Computed values

Crystal; Symmetry; Case; Theory; Remark; Result
rock-salt tin arsenide; -; -; LDA (VWN); doubtful; density of states within about 0.2 eV of the Fermi energy 0.333 states/eV per atom
MoFeGa; I4mm; -; GGA-PBEsol; doubtful; "density of states within about 0.2 eV of the Fermi energy 0.749 states/eV per atom; Fermi velocity averaged over the Fermi surface 2.935 10⁵ m/s"
Ba2O6PbRu; P4/mmm, no. 123; ε_[100] = +1.2%, uniaxial; GGA-PBE; -; largest on-site spin moment 1.833 μB
AlGaIn2Sb4; R3m, no. 160; -; MACE-MPA-0 (machine-learned potential); -; K_0 44 GPa